DFT results

* gaseous AlMe2(iPr-amd), name: (N,N'-diisopropylacetamidinato)dimethylaluminium: ωB97M-V//ωB97X-D3(BJ) (remark: the ion is at best metastable) C 2p share of the extra electron's orbital in the relaxed anion 46 %, N 2p share of the extra electron's orbital in the relaxed anion 28 %, H 1s share of the extra electron's orbital in the relaxed anion 8 %, C 2s share of the extra electron's orbital in the relaxed anion 6 %, Al 3p share of the extra electron's orbital in the relaxed anion 5 %, share of the extra electron's orbital in the relaxed anion that lies outside the free atoms' occupied shells 7 %